Calculated properties

- Janus SnSSe (P3m1), biaxial ε_∥ = +1%, (0001) plane: DFT-LDA m_e* 0.29 m_e
- Li₄ZrTiSi₂O₁₀ (P4mm), biaxial ε_∥ = -2.4%, (001) plane: RPBE m_e* 1.92 m_e
- Cs₅RbCl₆ (P2/m): GGA-PBE m_e* 0.37 m_e
- MgZn3S2Se2 (P3m1): WC m_e* 0.15 m_e
- tungstic oxide (WO₃) (Pm-3m): GGA-PBEsol (remark: doubtful) m_e* 0.23 m_e [observed: WO3 (P21/c): electron mass = 0.9 m_e (298 K, approximate value)]
- YIn₂N₃ (P-3m1): GGA-PBEsol m_e* 0.13 m_e
- Cu2InScO4 (P-3m1): GGA-PBE m_e* 0.49 m_e
- YSc₃InN₅ (Cm), uniaxial [010] strain of +1.2%: DFT-LDA m_e* 0.39 m_e
- double perovskite MgLa₂TiO₆: vdW-DF2 m_e* 2.34 m_e
- WMoO₆ (P4mm): LDA+U (remark: doubtful) m_e* 0.24 m_e
- LiC (Immm), -2.25% biaxial strain in the (100) plane: GGA-PBE m_e* 0.60 m_e
- BiSbI₆, two-dimensional structure, uniaxial strain of +2% parallel to the shortest primitive vector: GGA-PBE m_e* 0.54 m_e